Ca6Zn5Sn (Immm) / r2SCAN+D3(BJ) / formation energy from the elements -0.3 eV per atom
Zr2Fe3Si(10-10) surface (P6_3/mmc), film thickness 8.5 Å / r2SCAN+rVV10 (remark: doubtful: it includes the strain energy of another functional's geometry) / surface energy per unit area 2.7 J/m^2
orthorhombic lanthanum tantalate, substitutional Te impurity at the Ta site, 1 out of 4 / SevenNet-l3i5 (machine-learned potential) / energy of substitution 7.3 eV
Mg3Ru2Ga3 (P-62m), substitutional Co impurity at the Ru site, 1 out of 6 / rev-vdW-DF2 (remark: doubtful: it includes the strain energy of another functional's geometry) / energy of substitution 0.3 eV